Calculated properties

Compound	Case	Method	Remark	Result
third transition state in the aqueous cleavage of the Ga-P bond of Ga(OH)2(H2O)-PH2 (a cluster model of GaP) by acetic acid	3 further explicit waters, etchant at 1 mol/L, a path on which the metal first binds the new group; at this point: Ga-P breaks	B3LYP-D4/C-PCM	-	Ga–P_LG distance (LG: leaving group) 3.168 angstrom; magnitude of the imaginary vibrational frequency 39 cm-1
baddeleyite-type HfO2	Fe on the Hf site (Fe_Hf), charge +1, spin 5/2, about C1 symmetry, nucleus: Hf with 7 O at 2.04 to 2.25 Å, 3.13 Å from the atom with the most spin	DD-PBE0 on HSE06 geometries	-	Voronoi atomic spin population ρ 0.001 electrons
[Al(CH3CH(CH2)CH3)2Cl] adsorbed on the NiAl(110) slab with both Al and Ni in its terminating layer	-	r²SCAN+rVV10//rev-vdW-DF2	the same calculation in rev-vdW-DF2 missed its lab check on binding energies	Gibbs adsorption energy within the harmonic approximation at 200 °C and 10 Pa -0.24 eV; Gibbs adsorption energy within the harmonic approximation at 300 °C and 10 Pa 0.05 eV; Gibbs adsorption energy within the harmonic approximation at 400 °C and 10 Pa 0.34 eV
amorphous Si3N4 with 4.3×10¹⁴ cm⁻² NH2 and 4.3×10¹⁴ cm⁻² NH	inhibitor layer of 1,2,4-triazole (bound by triazole + NH2* → C2H2N3* + NH3), supercell area of 1.16 nm²	optB88-vdW//r²SCAN+rVV10	r2SCAN+rVV10 missed its lab check on layers' densities and losses; one patch of a glass that a learned potential made; the slab has a lower form; this layer may not form	full-layer coverage, until sites run out or further molecules gain over 0.6 eV less than the first 3.4 molecules per nm²